W2FeB2 in Immm, no. 71; PBE; density of states within about 0.2 eV of the Fermi energy: 0.563 states/eV per atom
ScVGe2Si2 in Amm2, no. 38, (010) surface plane, 5.4 Å film; PBEsol; density of states within about 0.2 eV of the Fermi energy: 0.791 states/eV per atom